Computed values

* zinc-blende GaAs (F-43m), Be on Ga's site next to a vacancy of As, charge +2, atom: Be with 3 As at 2.21 Å, part of the defect: r²SCAN ΔSCF (remark: such values missed their lab check, which had only other elements; one k-point can split like atoms by about 0.3 eV) core-level Be 1s binding-energy shift (relative to Be on Ga's site at charge -1) 1.13 eV
* hexagonal GaN, complex formed by beryllium replacing gallium and tin replacing gallium (Be(Ga)–Sn(Ga)), charge 0, atom: Be with 4 N at 1.79 to 1.86 Å, part of the defect: HSE06 ΔSCF on r²SCAN geometries (remark: such values missed their lab check, which had only other elements) core-level Be 1s binding-energy shift (relative to Be on Ga's site at charge -1) 0.46 eV
* CuAu-I ordered InGaAs2 (P-4m2), Be on Ga's site next to Te on As's site, In and Ga in alternate (001) planes (the real alloy is mostly random), charge 0, atom: Be with 3 As at 2.27 to 2.29 Å and 1 Te at 2.56 Å, part of the defect: PBEsol ΔSCF on r²SCAN geometries (remark: such values missed their lab check, which had only other elements; one k-point can split like atoms by about 0.3 eV) core-level Be 1s binding-energy shift (relative to Be on Ga's site at charge -1) 0.40 eV
* cubic diamond (C), complex formed by beryllium at a substitutional site and the hydrogen interstitial (Be(C)–H(i)), charge -1, atom: Be with 1 H at 1.22 Å and 4 C at 1.59 to 1.87 Å, part of the defect: PBEsol ΔSCF on r²SCAN geometries (remark: such values missed their lab check, which had only other elements; one k-point can split like atoms by about 0.3 eV) core-level Be 1s binding-energy shift (relative to Be on C's site at charge -2) 2.60 eV